With EAM (force field), we obtain for CoAg₂Cu in Ama2 a bulk modulus of 125 GPa.